Computed values

Q: What does r2SCAN+rVV10 give for SrPaCl6 (space group #148)?
A: The shear modulus G is 8 GPa and the E-modulus is 22 GPa.

Q: What does r²SCAN give for ScTiP (space group #129)?
A: The crystal density is 4.12 g/cm3, the energy relative to competing phases is -40 meV per atom, the cohesive energy Ec is 5.28 eV per atom and the D(EF) is 0.65 per eV per atom.

Task: estimate the r2SCAN+U result for the (110) facet of Mg2MnF6 (space group #136).
Answer: ionization energy 6.64 eV

Q: What does r²SCAN give for Ti3GeC2 (space group P63/mmc)?
A: The shear modulus G is 137 GPa and the E-modulus is 331 GPa.
In the lab, it shows a shear modulus of 142 GPa and a Young's modulus of 347 GPa (polycrystal, 298 K, resonant ultrasound spectroscopy).